{"compound": "ordered Ba2InTe2.5Se1.5", "space_group": "P1", "method": "DFT-r2SCAN", "remark": "doubtful: the cell and its end members may not have kept one structure", "energy of mixing from Ba2InTe4 and Ba2InSe4 in the P21/m structure [meV/atom]": 21.02}
{"compound": "ordered Ba2InTe0.5Se3.5", "space_group": "P1", "method": "DFT-r2SCAN", "remark": "doubtful: the cell and its end members may not have kept one structure", "energy of mixing from Ba2InTe4 and Ba2InSe4 in the P21/m structure [meV/atom]": -6.462}